Computed values

Calculations on Tb3Co2Ge3 in Cmcm with r2SCAN+DMFT at 600 K with a fixed double counting (remark: 4f levels left out) yield a T_vis of a 10 nm metal film from DMFT of 29 %, an energy gap of the paramagnetic phase in the DMFT optical-response calculation of 0.0 eV, a ratio of DMFT to DFT optical spectral weight up to 0.5 eV of 94 %, an α_DMFT(λ = 5000 nm) of 19.4 per μm, a reflectance at a wavelength of 5000 nm from dynamical mean-field theory of 77 % and a solar-weighted absorptance of a smooth, flat surface from dynamical mean-field theory of 50.5 %.

With r2SCAN+DMFT at 600 K with a fixed double counting, we obtain for Fe4Ni5Zn in No. 47 a T_vis of a 10 nm metal film from DMFT of 23 %, an energy gap of the paramagnetic phase in the DMFT optical-response calculation of 0.0 eV, a ratio of DMFT to DFT optical spectral weight up to 0.5 eV of 62 %, an α_DMFT(λ = 5000 nm) of 32.4 per μm, a reflectance at a wavelength of 5000 nm from dynamical mean-field theory of 86 % and a solar-weighted absorptance of a smooth, flat surface from dynamical mean-field theory of 30.7 %.

With r2SCAN+DMFT at 600 K with a fixed double counting, we obtain for inverse Heusler Fe2CoGa a T_vis of a 10 nm metal film from DMFT of 24 %, an energy gap of the paramagnetic phase in the DMFT optical-response calculation of 0.0 eV, a ratio of DMFT to DFT optical spectral weight up to 0.5 eV of 82 %, an α_DMFT(λ = 5000 nm) of 20.4 per μm, a reflectance at a wavelength of 5000 nm from dynamical mean-field theory of 78 % and a solar-weighted absorptance of a smooth, flat surface from dynamical mean-field theory of 38.5 %.

With r2SCAN+DMFT at 600 K with a fixed double counting, we obtain for Hf3Fe8Ga in No. 160 a T_vis of a 10 nm metal film from DMFT of 18 %, an energy gap of the paramagnetic phase in the DMFT optical-response calculation of 0.0 eV, a ratio of DMFT to DFT optical spectral weight up to 0.5 eV of 93 %, an α_DMFT(λ = 5000 nm) of 28.0 per μm, a reflectance at a wavelength of 5000 nm from dynamical mean-field theory of 84 % and a solar-weighted absorptance of a smooth, flat surface from dynamical mean-field theory of 36.7 %.

With r2SCAN+DMFT at 600 K with a fixed double counting, we obtain for Nd2Co2In in No. 65 (remark: 4f levels left out) a T_vis of a 10 nm metal film from DMFT of 24 %, an energy gap of the paramagnetic phase in the DMFT optical-response calculation of 0.0 eV, a ratio of DMFT to DFT optical spectral weight up to 0.5 eV of 103 %, an α_DMFT(λ = 5000 nm) of 28.9 per μm, a reflectance at a wavelength of 5000 nm from dynamical mean-field theory of 85 % and a solar-weighted absorptance of a smooth, flat surface from dynamical mean-field theory of 38.2 %.

With r2SCAN+DMFT at 600 K with a fixed double counting, we obtain for MnFe4Ga in No. 2 a T_vis of a 10 nm metal film from DMFT of 20 %, an energy gap of the paramagnetic phase in the DMFT optical-response calculation of 0.0 eV, a ratio of DMFT to DFT optical spectral weight up to 0.5 eV of 67 %, an α_DMFT(λ = 5000 nm) of 26.9 per μm, a reflectance at a wavelength of 5000 nm from dynamical mean-field theory of 83 % and a solar-weighted absorptance of a smooth, flat surface from dynamical mean-field theory of 36.1 %.

Calculations on W2MnB2 in P4/mbm with r2SCAN+DMFT at 600 K with a fixed double counting yield a T_vis of a 10 nm metal film from DMFT of 19 %, an energy gap of the paramagnetic phase in the DMFT optical-response calculation of 0.0 eV, a ratio of DMFT to DFT optical spectral weight up to 0.5 eV of 69 %, an α_DMFT(λ = 5000 nm) of 34.9 per μm, a reflectance at a wavelength of 5000 nm from dynamical mean-field theory of 87 % and a solar-weighted absorptance of a smooth, flat surface from dynamical mean-field theory of 38.9 %.

With r2SCAN+DMFT at 600 K with a fixed double counting, we obtain for Mn2Fe5 in No. 2 a T_vis of a 10 nm metal film from DMFT of 18 %, an energy gap of the paramagnetic phase in the DMFT optical-response calculation of 0.0 eV, a ratio of DMFT to DFT optical spectral weight up to 0.5 eV of 56 %, an α_DMFT(λ = 5000 nm) of 34.4 per μm, a reflectance at a wavelength of 5000 nm from dynamical mean-field theory of 87 % and a solar-weighted absorptance of a smooth, flat surface from dynamical mean-field theory of 29.8 %.

Calculations on Fe5Co4Ge in No. 12 with r2SCAN+DMFT at 600 K with a fixed double counting yield a T_vis of a 10 nm metal film from DMFT of 21 %, an energy gap of the paramagnetic phase in the DMFT optical-response calculation of 0.0 eV, a ratio of DMFT to DFT optical spectral weight up to 0.5 eV of 52 %, an α_DMFT(λ = 5000 nm) of 26.8 per μm, a reflectance at a wavelength of 5000 nm from dynamical mean-field theory of 83 % and a solar-weighted absorptance of a smooth, flat surface from dynamical mean-field theory of 33.8 %.

With r2SCAN+DMFT at 600 K with a fixed double counting, we obtain for Co3Sn2 in Pnma a T_vis of a 10 nm metal film from DMFT of 24 %, an energy gap of the paramagnetic phase in the DMFT optical-response calculation of 0.0 eV, a ratio of DMFT to DFT optical spectral weight up to 0.5 eV of 100 %, an α_DMFT(λ = 5000 nm) of 23.3 per μm, a reflectance at a wavelength of 5000 nm from dynamical mean-field theory of 80 % and a solar-weighted absorptance of a smooth, flat surface from dynamical mean-field theory of 45.7 %.

Calculations on hexagonal Mn5Si3 in No. 193 with r2SCAN+DMFT at 600 K with a fixed double counting yield a T_vis of a 10 nm metal film from DMFT of 31 %, an energy gap of the paramagnetic phase in the DMFT optical-response calculation of 0.0 eV, a ratio of DMFT to DFT optical spectral weight up to 0.5 eV of 106 %, an α_DMFT(λ = 5000 nm) of 24.5 per μm, a reflectance at a wavelength of 5000 nm from dynamical mean-field theory of 82 % and a solar-weighted absorptance of a smooth, flat surface from dynamical mean-field theory of 47.5 %. Experiment gives it a band gap of 0 eV (metallic, no gap).

Calculations on TbFe2Ge2 in No. 139 with r2SCAN+DMFT at 600 K with a fixed double counting (remark: 4f levels left out) yield a T_vis of a 10 nm metal film from DMFT of 29 %, an energy gap of the paramagnetic phase in the DMFT optical-response calculation of 0.0 eV, a ratio of DMFT to DFT optical spectral weight up to 0.5 eV of 69 %, an α_DMFT(λ = 5000 nm) of 22.4 per μm, a reflectance at a wavelength of 5000 nm from dynamical mean-field theory of 79 % and a solar-weighted absorptance of a smooth, flat surface from dynamical mean-field theory of 48.3 %.

With r2SCAN+DMFT at 600 K with a fixed double counting, we obtain for Hf2Mn3Ni in No. 166 a T_vis of a 10 nm metal film from DMFT of 17 %, an energy gap of the paramagnetic phase in the DMFT optical-response calculation of 0.0 eV, a ratio of DMFT to DFT optical spectral weight up to 0.5 eV of 93 %, an α_DMFT(λ = 5000 nm) of 29.0 per μm, a reflectance at a wavelength of 5000 nm from dynamical mean-field theory of 84 % and a solar-weighted absorptance of a smooth, flat surface from dynamical mean-field theory of 35.6 %.

Calculations on TbMnSi in No. 129 with r2SCAN+DMFT at 600 K with a fixed double counting (remark: 4f levels left out) yield a T_vis of a 10 nm metal film from DMFT of 31 %, an energy gap of the paramagnetic phase in the DMFT optical-response calculation of 0.0 eV, a ratio of DMFT to DFT optical spectral weight up to 0.5 eV of 63 %, an α_DMFT(λ = 5000 nm) of 22.1 per μm, a reflectance at a wavelength of 5000 nm from dynamical mean-field theory of 80 % and a solar-weighted absorptance of a smooth, flat surface from dynamical mean-field theory of 47.6 %.

Calculations on Co6H in No. 162 with r2SCAN+DMFT at 600 K with a fixed double counting yield a T_vis of a 10 nm metal film from DMFT of 22 %, an energy gap of the paramagnetic phase in the DMFT optical-response calculation of 0.0 eV, a ratio of DMFT to DFT optical spectral weight up to 0.5 eV of 74 %, an α_DMFT(λ = 5000 nm) of 48.2 per μm, a reflectance at a wavelength of 5000 nm from dynamical mean-field theory of 92 % and a solar-weighted absorptance of a smooth, flat surface from dynamical mean-field theory of 26 %.

Calculations on Ni2MnGa in No. 139 with r2SCAN+DMFT at 600 K with a fixed double counting yield a T_vis of a 10 nm metal film from DMFT of 23 %, an energy gap of the paramagnetic phase in the DMFT optical-response calculation of 0.0 eV, a ratio of DMFT to DFT optical spectral weight up to 0.5 eV of 90 %, an α_DMFT(λ = 5000 nm) of 29.5 per μm, a reflectance at a wavelength of 5000 nm from dynamical mean-field theory of 85 % and a solar-weighted absorptance of a smooth, flat surface from dynamical mean-field theory of 38.3 %. When Ni2MnGa (phase not stated) is measured, the band gap is 0 eV (metallic, no gap).

With r2SCAN+DMFT at 600 K with a fixed double counting, we obtain for L10 MnPd in No. 123 a T_vis of a 10 nm metal film from DMFT of 18 %, an energy gap of the paramagnetic phase in the DMFT optical-response calculation of 0.0 eV, a ratio of DMFT to DFT optical spectral weight up to 0.5 eV of 38 %, an α_DMFT(λ = 5000 nm) of 27.9 per μm, a reflectance at a wavelength of 5000 nm from dynamical mean-field theory of 84 % and a solar-weighted absorptance of a smooth, flat surface from dynamical mean-field theory of 37.2 %.

With r2SCAN+DMFT at 600 K with a fixed double counting, we obtain for ScFe6Ga6 in Immm a T_vis of a 10 nm metal film from DMFT of 23 %, an energy gap of the paramagnetic phase in the DMFT optical-response calculation of 0.0 eV, a ratio of DMFT to DFT optical spectral weight up to 0.5 eV of 67 %, an α_DMFT(λ = 5000 nm) of 25.5 per μm, a reflectance at a wavelength of 5000 nm from dynamical mean-field theory of 81 % and a solar-weighted absorptance of a smooth, flat surface from dynamical mean-field theory of 42.4 %.

With r2SCAN+DMFT at 600 K with a fixed double counting, we obtain for Zr2Fe3Si in No. 194 a T_vis of a 10 nm metal film from DMFT of 16 %, an energy gap of the paramagnetic phase in the DMFT optical-response calculation of 0.0 eV, a ratio of DMFT to DFT optical spectral weight up to 0.5 eV of 86 %, an α_DMFT(λ = 5000 nm) of 28.3 per μm, a reflectance at a wavelength of 5000 nm from dynamical mean-field theory of 84 % and a solar-weighted absorptance of a smooth, flat surface from dynamical mean-field theory of 36.3 %.

Calculations on trimanganese silicide (Mn3Si) in No. 82 with r2SCAN+DMFT at 600 K with a fixed double counting yield a T_vis of a 10 nm metal film from DMFT of 26 %, an energy gap of the paramagnetic phase in the DMFT optical-response calculation of 0.0 eV, a ratio of DMFT to DFT optical spectral weight up to 0.5 eV of 79 %, an α_DMFT(λ = 5000 nm) of 22.9 per μm, a reflectance at a wavelength of 5000 nm from dynamical mean-field theory of 80 % and a solar-weighted absorptance of a smooth, flat surface from dynamical mean-field theory of 42.1 %. In the lab, Mn3Si (Fm-3m) shows a band gap of 0 eV (metallic, no gap).

With r2SCAN+DMFT at 600 K with a fixed double counting, we obtain for Fe3InSn2 in No. 191 a T_vis of a 10 nm metal film from DMFT of 25 %, an energy gap of the paramagnetic phase in the DMFT optical-response calculation of 0.0 eV, a ratio of DMFT to DFT optical spectral weight up to 0.5 eV of 62 %, an α_DMFT(λ = 5000 nm) of 23.5 per μm, a reflectance at a wavelength of 5000 nm from dynamical mean-field theory of 79 % and a solar-weighted absorptance of a smooth, flat surface from dynamical mean-field theory of 46.4 %.

Calculations on Ru2FeSn in No. 225 with r2SCAN+DMFT at 600 K with a fixed double counting yield a T_vis of a 10 nm metal film from DMFT of 21 %, an energy gap of the paramagnetic phase in the DMFT optical-response calculation of 0.0 eV, a ratio of DMFT to DFT optical spectral weight up to 0.5 eV of 205 %, an α_DMFT(λ = 5000 nm) of 25.4 per μm, a reflectance at a wavelength of 5000 nm from dynamical mean-field theory of 82 % and a solar-weighted absorptance of a smooth, flat surface from dynamical mean-field theory of 38.5 %.

With r2SCAN+DMFT at 600 K with a fixed double counting, we obtain for ThMn2Si2 in No. 139 a T_vis of a 10 nm metal film from DMFT of 26 %, an energy gap of the paramagnetic phase in the DMFT optical-response calculation of 0.0 eV, a ratio of DMFT to DFT optical spectral weight up to 0.5 eV of 58 %, an α_DMFT(λ = 5000 nm) of 19.6 per μm, a reflectance at a wavelength of 5000 nm from dynamical mean-field theory of 77 % and a solar-weighted absorptance of a smooth, flat surface from dynamical mean-field theory of 47.5 %.

Calculations on TaMn3 in No. 156 with r2SCAN+DMFT at 600 K with a fixed double counting yield a T_vis of a 10 nm metal film from DMFT of 13 %, an energy gap of the paramagnetic phase in the DMFT optical-response calculation of 0.0 eV, a ratio of DMFT to DFT optical spectral weight up to 0.5 eV of 92 %, an α_DMFT(λ = 5000 nm) of 29.4 per μm, a reflectance at a wavelength of 5000 nm from dynamical mean-field theory of 84 % and a solar-weighted absorptance of a smooth, flat surface from dynamical mean-field theory of 34.6 %.

With r2SCAN+DMFT at 600 K with a fixed double counting, we obtain for FeB-type MnB in Pnma a T_vis of a 10 nm metal film from DMFT of 28 %, an energy gap of the paramagnetic phase in the DMFT optical-response calculation of 0.0 eV, a ratio of DMFT to DFT optical spectral weight up to 0.5 eV of 71 %, an α_DMFT(λ = 5000 nm) of 32.8 per μm, a reflectance at a wavelength of 5000 nm from dynamical mean-field theory of 86 % and a solar-weighted absorptance of a smooth, flat surface from dynamical mean-field theory of 42.6 %. In experiments on MnB (Pnma), the band gap is 0 eV (a metal, no gap).

Calculations on FeSi-type manganese monosilicide with r2SCAN+DMFT at 600 K with a fixed double counting yield a T_vis of a 10 nm metal film from DMFT of 30 %, an energy gap of the paramagnetic phase in the DMFT optical-response calculation of 0.0 eV, a ratio of DMFT to DFT optical spectral weight up to 0.5 eV of 86 %, an α_DMFT(λ = 5000 nm) of 21.0 per μm, a reflectance at a wavelength of 5000 nm from dynamical mean-field theory of 79 % and a solar-weighted absorptance of a smooth, flat surface from dynamical mean-field theory of 52.4 %. When it is measured, the band gap is 0 eV (a metal, no gap).

Calculations on Mn2Fe3Ga3 in No. 47 with r2SCAN+DMFT at 600 K with a fixed double counting yield a T_vis of a 10 nm metal film from DMFT of 24 %, an energy gap of the paramagnetic phase in the DMFT optical-response calculation of 0.0 eV, a ratio of DMFT to DFT optical spectral weight up to 0.5 eV of 52 %, an α_DMFT(λ = 5000 nm) of 24.9 per μm, a reflectance at a wavelength of 5000 nm from dynamical mean-field theory of 82 % and a solar-weighted absorptance of a smooth, flat surface from dynamical mean-field theory of 41.8 %.

With r2SCAN+DMFT at 600 K with a fixed double counting, we obtain for Tb2Fe5Co12 in No. 166 (remark: 4f levels left out) a T_vis of a 10 nm metal film from DMFT of 20 %, an energy gap of the paramagnetic phase in the DMFT optical-response calculation of 0.0 eV, a ratio of DMFT to DFT optical spectral weight up to 0.5 eV of 85 %, an α_DMFT(λ = 5000 nm) of 36.1 per μm, a reflectance at a wavelength of 5000 nm from dynamical mean-field theory of 87 % and a solar-weighted absorptance of a smooth, flat surface from dynamical mean-field theory of 31.6 %.

With r2SCAN+DMFT at 600 K with a fixed double counting, we obtain for YCoNi in Imma a T_vis of a 10 nm metal film from DMFT of 19 %, an energy gap of the paramagnetic phase in the DMFT optical-response calculation of 0.0 eV, a ratio of DMFT to DFT optical spectral weight up to 0.5 eV of 96 %, an α_DMFT(λ = 5000 nm) of 27.3 per μm, a reflectance at a wavelength of 5000 nm from dynamical mean-field theory of 84 % and a solar-weighted absorptance of a smooth, flat surface from dynamical mean-field theory of 37.4 %.

With r2SCAN+DMFT at 600 K with a fixed double counting, we obtain for MnGaGe in No. 129 a T_vis of a 10 nm metal film from DMFT of 18 %, an energy gap of the paramagnetic phase in the DMFT optical-response calculation of 0.0 eV, a ratio of DMFT to DFT optical spectral weight up to 0.5 eV of 101 %, an α_DMFT(λ = 5000 nm) of 18.5 per μm, a reflectance at a wavelength of 5000 nm from dynamical mean-field theory of 76 % and a solar-weighted absorptance of a smooth, flat surface from dynamical mean-field theory of 45.9 %.

With r2SCAN+DMFT at 600 K with a fixed double counting, we obtain for Dy2Cr2Fe12Al3 in No. 166 (remark: 4f levels left out) a T_vis of a 10 nm metal film from DMFT of 21 %, an energy gap of the paramagnetic phase in the DMFT optical-response calculation of 0.0 eV, a ratio of DMFT to DFT optical spectral weight up to 0.5 eV of 99 %, an α_DMFT(λ = 5000 nm) of 23.2 per μm, a reflectance at a wavelength of 5000 nm from dynamical mean-field theory of 81 % and a solar-weighted absorptance of a smooth, flat surface from dynamical mean-field theory of 35.7 %.

Calculations on TiMo3Mn2B4 in No. 38 with r2SCAN+DMFT at 600 K with a fixed double counting yield a T_vis of a 10 nm metal film from DMFT of 17 %, an energy gap of the paramagnetic phase in the DMFT optical-response calculation of 0.0 eV, a ratio of DMFT to DFT optical spectral weight up to 0.5 eV of 84 %, an α_DMFT(λ = 5000 nm) of 35.2 per μm, a reflectance at a wavelength of 5000 nm from dynamical mean-field theory of 88 % and a solar-weighted absorptance of a smooth, flat surface from dynamical mean-field theory of 39.4 %.